First-principles data

NiPt2Co2Fe5 [P4mm, No. 99] by PBEsol -> density of electronic states g(E) within roughly 0.2 eV on either side of the Fermi level 0.839 states/eV per atom, spin polarization around the Fermi energy -57.67 %, largest local magnetic moment (spin contribution) 2.864 μ_B
SnZrHfSe6 [P3m1, No. 156] by PBEsol -> density of electronic states g(E) within roughly 0.2 eV on either side of the Fermi level 0.391 states/eV per atom
Mo3Nb2Ti [Cmmm, No. 65], +1.5% biaxial (010) strain at constant perpendicular cell length by PBEsol -> density of electronic states g(E) within roughly 0.2 eV on either side of the Fermi level 1.067 states/eV per atom, energy relative to the unstrained structure 9.066 meV/atom, avg. in-plane stress (+ = tension) 6.430 GPa
Ga2Ag3Ni3 [Pmmm, No. 47], with the lattice vectors of Ni3Cu3Ga2 by SOGGA11 -> density of electronic states g(E) within roughly 0.2 eV on either side of the Fermi level 0.409 states/eV per atom
GaCe [R-3m, No. 166] by PBEsol+D3(BJ) -> density of electronic states g(E) within roughly 0.2 eV on either side of the Fermi level 1.196 states/eV per atom, ⟨v_F⟩ 3.937 10⁵ m/s, energy relative to the Cmcm phase 60.35 meV/atom
ZrNb [Pmm2] by AM05 -> density of electronic states g(E) within roughly 0.2 eV on either side of the Fermi level 1.660 states/eV per atom
In2Ni3As [R-3m], on the lattice of Mg2Ni3As by r²SCAN+rVV10 -> density of electronic states g(E) within roughly 0.2 eV on either side of the Fermi level 0.445 states/eV per atom
vanadium digermanide [P6_222, No. 180], (0001)-plane biaxial strain: +2% by optB86b-vdW (remark: doubtful: the average over energy may be far from the value at the Fermi level itself, and can even change the other way) -> density of electronic states g(E) within roughly 0.2 eV on either side of the Fermi level 0.611 states/eV per atom